Computed values

| formula | system | method | remark | shortest bond length C-H [Å] | longest bond length C-H [Å] | bond length C-N [Å] | bond length C-C [Å] | height above the adsorbate-free surface's top heavy atom [Å] |
|---|---|---|---|---|---|---|---|---|
| amorphous InGaZnO₄ bearing 6.9 OH groups per square nanometer | C atom (in C12H33N4Zr; bonded to 2 H, N and C; one of 4 alike) of reacted Zr(NEtMe)4 (turned into C12H33N4Zr (with H from the slab, on Ga and O)), surface coverage 0.43 nm⁻² | r²SCAN+rVV10 | one small patch, and a learned potential made the glass; the surface is metastable, as it has a lower form; other products may be lower | 1.09 | 1.11 | 1.45 | 1.53 | 4.1 |